Compound  Case  Theory  Remark  O 1s binding energy shift in the initial-state approximation, relative to the O mean in the pristine film [eV]  O 1s binding energy shift in the initial-state approximation, relative to the same atom without the defect [eV]
amorphous Ga-Zn oxide (Ga:Zn = 1:2)  O atom (bonded to 2 Ga and 2 Zn; 2.98 Å from the defect) at an O vacancy holding one H (charge +1; as H on metal; the missing O was bonded to 2 Ga and 1 Zn; nearest metals Zn at 1.9 Å, Ga at 2.0 Å, Ga at 2.4 Å, Zn at 3.2 Å and Ga at 3.3 Å)  r²SCAN  not checked against measurements; a learned potential made the glass; without the cell's charged background, about 0.2 eV higher per unit of positive charge; with the core hole its sign may differ  0.04  0.13
amorphous indium-zinc oxide (2:1 In:Zn)  O atom (bonded to 3 In; 3.12 Å from the defect) at two interstitial H from a split H2 (charge 0; as one H on metal and a hydroxyl; the metals nearest to either H are Zn at 1.6 Å, Zn at 2.4 Å, In at 2.5 Å, Zn at 2.6 Å and In at 2.7 Å)  r²SCAN  not checked against measurements; a learned potential made the glass; with the core hole its sign may differ  -0.13  -0.09
amorphous multicomponent oxide with In, Ga and Zn cations in a mole ratio of 1:3:6  O atom (bonded to 1 Ga and 3 Zn; 2.77 Å from the defect) at an O vacancy holding two H (charge 0; as two H on metals; the missing O was bonded to 2 Ga and 1 Zn; nearest metals Ga at 1.8 Å, Ga at 1.9 Å, Zn at 2.5 Å, Ga at 2.6 Å and Zn at 3.2 Å)  r²SCAN  not checked against measurements; a learned potential made the glass; with the core hole its sign may differ  0.58  0.19
amorphous indium-gallium oxide (1:5 In:Ga)  O atom (bonded to 2 In and 2 Ga; 2.70 Å from the defect) at an O vacancy (charge 0; the missing O was bonded to 3 Ga; nearest metals Ga at 1.5 Å, Ga at 2.0 Å, Ga at 2.1 Å, In at 3.5 Å and Ga at 3.7 Å)  r²SCAN  not checked against measurements; a learned potential made the glass; with the core hole its sign may differ  0.05  0.14